{"compound": "amorphous mixed oxide of indium, gallium and zinc in the atomic proportions 4:2:3", "system": "In atom (neighbours O at 2.05, 2.14, 2.14 and 2.29 Å; nearest metal Ga at 3.18 Å; 1.88 Å from the defect) with the most spin in its sphere at an O vacancy (charge +1; the missing O was bonded to 3 In; nearest metals In at 1.9 Å, In at 2.2 Å, In at 2.3 Å, Ga at 3.0 Å and Zn at 3.1 Å)", "method": "HSE06 on r²SCAN geometries", "remark": "not checked against measurements; a learned potential made the glass; it may ionize in a larger cell; this method's Ga and In couplings were 30 to 70% too small in two measured radicals; the isotropic part lacks core polarization; this form is never the stable one in HSE06", "¹¹⁵In isotropic hyperfine coupling constant [MHz]": 2306, "principal hyperfine parameter Aii of ¹¹⁵In (smallest in magnitude) [MHz]": 2234, "¹¹⁵In hyperfine coupling tensor principal component (intermediate in magnitude) [MHz]": 2236, "largest-magnitude principal value of the ¹¹⁵In hyperfine tensor [MHz]": 2447}
{"compound": "CHNH adsorbate on Mo3Si(110), Si-terminated", "method": "RPBE//rev-vdW-DF2", "remark": "the same calculation in rev-vdW-DF2 missed its lab check", "energy of formation from CH4(g), NH3(g) and H2(g) [eV]": 2.06}
{"compound": "gaseous SnH2(OH2)", "system": "name: aquadihydridotin", "method": "binary-encounter-Bethe (BEB) theory on Hartree-Fock orbitals with an ωB97M-V threshold", "remark": "not checked against measurements", "total electron-impact ionization cross section at 70 eV [Å²]": 7.70, "total electron-impact ionization cross section at 100 eV [Å²]": 7.13, "total electron-impact ionization cross section at 200 eV [Å²]": 5.33, "total electron-impact ionization cross section at 500 eV [Å²]": 3.01, "total electron-impact ionization cross section at 1000 eV [Å²]": 1.80}
{"compound": "gas-phase dissociative electron attachment e⁻ + ZnCl(iPr-amd) → Zn(iPr-amd)⁻ + Cl", "system": "iPr-amd: N,N'-diisopropylacetamidinato", "method": "B2GP-PLYP-D3(BJ)//ωB97X-D3(BJ)", "remark": "not checked against measurements", "Eth (thermochemical, 0 K) [eV]": 3.70}
{"compound": "an isolated pair of neutral Tc and Lu atoms", "system": "lowest electronic state found, relative to the separate atoms", "method": "scalar-relativistic LDA", "remark": "not checked against measurements", "potential energy of interaction with the atoms 0.8 Å apart [eV]": 582.2, "potential energy of interaction with the atoms 0.9 Å apart [eV]": 340.0, "potential energy of interaction with the atoms 1 Å apart [eV]": 199.8, "potential energy of interaction with the atoms 1.1 Å apart [eV]": 118.0, "potential energy of interaction with the atoms 1.2 Å apart [eV]": 69.35, "potential energy of interaction with the atoms 1.3 Å apart [eV]": 39.75}
{"compound": "Si-doped wurtzite Al0.75Sc0.25N with Si on 6.25% of cation sites and charge-compensating vacancies on 2.08% of cation sites", "system": "(0001) film at -1% biaxial strain, one quasi-random Al32Sc12Si3N48 cell", "method": "LDA", "remark": "the same calculation in HSE06 missed its lab check", "calculated bandgap energy (counting any defect levels) [eV]": 2.73}
{"compound": "vapor-phase ligand metathesis of MoF5 with AlH3 giving MoHF4 and AlH2F", "method": "ωB97X-D3(BJ)", "distance between the Mo and F atoms of the reacting bond in the first reactant [Å]": 1.81, "Mayer bond order (MBO) of the reactive Mo–F bond in the first reactant": 0.96, "atomic charge of Mo in the first reactant from Hirshfeld population analysis [e]": 1.08, "d(Al–H) of the reacting bond in the second reactant [Å]": 1.59, "Mayer bond order of the second reactant's reacting aluminum–hydrogen bond": 0.95, "Hirshfeld (stockholder) charge of aluminum in the second reactant [e]": 0.49}
{"compound": "a 4-atom Mo cluster on bare ZrN(100)", "system": "lowest flat-lying form", "method": "r²SCAN+rVV10", "minimum Mo-Mo interatomic distance in the cluster [Å]": 2.47, "shortest distance to a surface N atom [Å]": 2.04, "total Bader charge of the cluster [e]": -0.43, "sum of the Hirshfeld spin moments of the cluster atoms [μ_B]": 3.4, "energy to detach the cluster from the support with its shape held frozen (positive if bound) [eV]": 9.96}
{"compound": "rutile germanium oxide", "space_group": "P42/mnm, no. 136", "system": "H-N pair (H_{i}–N_{O}), charge +1, spin 1/2, about Cs symmetry, nucleus: O with 3 Ge at 1.89 to 1.92 Å and 1 H at 2.14 Å, 2.67 Å from the atom with the most spin, mean of 2 alike", "method": "r²SCAN on HSE06 geometries", "remark": "in a test radical the isotropic part was over 25% off the all-electron value", "¹⁷O Fermi contact term [MHz]": -8.33, "¹⁷O axial hyperfine parameter b with A∥ = a + 2b [MHz]": -4.31}
{"compound": "gaseous MoO2(OSiH2OSiH2Br)Br", "method": "ωB97X-D3(BJ)", "dipole moment [D]": 2.87}
{"compound": "a 2-atom Pt cluster on bare NiSi(010), in the setting Pnma, whose b is the shortest axis", "system": "lowest form found, including any reaction with the surface", "method": "r²SCAN+rVV10", "remark": "may include a change of the surface itself; it reacts with the surface, and a lower structure may well be missing; the thin slab distorts; the surface is metastable, as it has a lower form", "minimum Pt-Pt interatomic distance in the cluster [Å]": 2.95, "shortest distance to a surface Si atom [Å]": 2.31, "total Bader charge of the cluster [e]": -2.21, "sum of the Hirshfeld spin moments of the cluster atoms [μ_B]": 0.0, "energy to detach the cluster from the support with its shape held frozen (positive if bound) [eV]": 12.39}
{"compound": "oxygen vacancy near the a-Al2O3/β-Ga2O3(-201) interface", "system": "1.1 Å into the amorphous Al2O3 from interface 1, total charge 0, reaction: the O vacancy + H2 → 2 H on its cations", "method": "RPBE", "remark": "one path at one site in one model; not checked against measurements", "energy change from the isolated neutral site and gaseous H2 to the initial state [eV]": 1.88, "relative energy of the transition state (zero: separated neutral site and H2 gas molecule) [eV]": 2.35, "energy of the final state with respect to the neutral site plus free H2 [eV]": 0.02}
{"compound": "wurtzite ZnO", "space_group": "P63mc", "system": "Li on Zn's site next to a vacancy of O, charge +1", "method": "r2SCAN", "remark": "such values missed their lab check, which had only other elements", "initial-state Zn 2p BE shift vs. pristine bulk (one atom at 3.0 Å from the defect center, lower-valued of 2 distinct environments there) [eV]": 0.30, "mean Zn 2p BE shift vs. defect-free bulk in the initial-state approximation (2 atoms 3.0 Å from the defect centre, higher-valued of 2 groups at this distance) [eV]": 1.60, "initial-state chemical shift of the zinc 2p binding energy for one atom 3.1 Å from the centre of the defect, referenced to the perfect lattice [eV]": 1.37, "ΔEB(Zn 2p) relative to the perfect crystal (initial state, mean of 3 atoms 3.3 Å from the defect centre) [eV]": 0.16, "ΔEB(Zn 2p) relative to the perfect crystal (initial state, mean of 2 atoms 3.7 Å from the defect centre) [eV]": 0.13, "ΔEB(Zn 2p) relative to the perfect crystal (initial state, mean of 2 atoms 3.9 Å from the defect centre) [eV]": 0.14}
{"compound": "V_O with 2 added F near the a-Al2O3/a-InGaZn4O7 interface", "system": "2.2 Å into the amorphous InGaZn4O7 from interface 1", "method": "HSE06", "remark": "one site in one model; not checked against measurements", "F binding energy, positive when bound, referenced to 2 separate F_i 7.0 Å into a-InGaZn4O7, EF at the CBM of a-InGaZn4O7 [eV]": 0.70}
{"compound": "self-trapped holes (a peroxide at charge +2) in amorphous In2O3", "system": "on atoms within a few Å of an O site at the top of the valence band, originally bonded to In at 2.14 Å, In at 2.21 Å, In at 2.31 Å, In at 2.31 Å, Fermi level at the conduction band minimum, against the perfect film", "method": "HSE06", "remark": "a learned potential made the glass; not checked against measurements, and a related check on crystals missed; a single hole may be bound too weakly; one site in one model", "formation energy in charge state +1 [eV]": 1.23}
{"compound": "freestanding HfO2 membrane with (100) faces and 10 cation layers, derived from the tetragonal P42/nmc polymorph", "system": "indexed on a 3.6 × 3.6 × 5.2 Å cell, bare", "method": "LDA on r²SCAN+rVV10 geometries", "remark": "not checked against measurements; it may have no barrier to the lower form; only metastable", "γ_surf (mean of both faces) [J m⁻²]": 1.88, "energy difference E − Em (m: bulk monoclinic P21/c phase) [meV per cation]": 546.7, "magnitude of the vacuum-level step across the film [eV]": 0.00}
{"compound": "diamond cubic Si", "space_group": "Fd-3m", "system": "B on Si's site next to interstitial Si, charge 0, spin 1/2, about Cs symmetry, nucleus: Si with 4 Si at 2.32 to 2.38 Å, 4.58 Å from the atom with the most spin", "method": "DD-PBE0 on HSE06 geometries", "remark": "this charge is never the stable one; rough, as it's sensitive to the k-mesh; the isotropic part lacks core polarization", "Fermi-contact hyperfine coupling a for silicon-29 [MHz]": -2.67, "²⁹Si anisotropic hyperfine parameter b (with A∥ = a + 2b) [MHz]": -3.02}
{"compound": "loss of one H atom from adsorbed NH3 to the Mo(110) surface, leaving NH2* and H*, at a C6H6 precoverage of 1.7 per nm²", "system": "1.75 nm² cell", "method": "rev-vdW-DF2", "remark": "this method missed its lab check on clean surfaces' barriers; any barrier to entering the layer is left out", "ETS relative to the gas-phase reactant [eV]": -0.20}
{"compound": "CHCCHCO adsorbate on CoSi2(111), Si-terminated", "method": "detailed balance with unit sticking on r²SCAN+rVV10//rev-vdW-DF2", "remark": "the same calculation in rev-vdW-DF2 missed its lab check on binding energies", "log10(kd/s⁻¹) for desorption at 200 °C": -17.0, "log10(kd/s⁻¹) for desorption at 300 °C": -10.4, "log10(kd/s⁻¹) for desorption at 400 °C": -5.9}
{"compound": "adsorbed HCl on a bare β-Si3N4 (0001) surface", "system": "coverage 0.67 per nm², intact", "method": "rev-vdW-DF2//r²SCAN+rVV10", "remark": "not checked against measurements; the surface is metastable, as it has a lower form; at best metastable, as a reacted form is lower in r2SCAN+rVV10", "adsorbate binding energy Eb (more negative = stronger binding) [eV]": -0.67}
{"compound": "La-doped zinc-blende Ga0.75Sc0.25N (4.17% of cations replaced)", "system": "stress-free, one quasi-random Ga34Sc12La2N48 cell", "method": "r²SCAN+rVV10", "average effective coordination number of N": 3.8, "average length of bonds to N [Å]": 1.990}
{"compound": "bare RuAl(110)", "system": "N atom (bonded to 2 C and Si, and to Ru of the surface; one of 2 alike) of intact adsorbed SiH(NMe2)3, coverage 1.00 per nm²", "method": "RPBE ΔSCF on r²SCAN+rVV10 geometries", "remark": "not checked against measurements; at best metastable, as a reacted form is lower; the hole is probably overscreened in this small cell", "chemical shift ΔEb of the N 1s core level, vacuum-referenced by adding the adsorbate-free surface's work function, relative to N bound to 2 C and Si in an isolated HSi(NMe2)3 molecule [eV]": 0.62}
{"compound": "Au adatom on free-standing monolayer SnS (puckered)", "method": "HSE06", "remark": "not checked against measurements", "E_f(q = 0), μ_Au = μ(fcc Au) [eV]": 1.67}
{"compound": "gaseous FeI(CO)4⁻", "system": "singlet, anion of: tetracarbonyliodoiron", "method": "ωB97X-D3(BJ)", "zero-point vibrational energy [eV]": 0.949}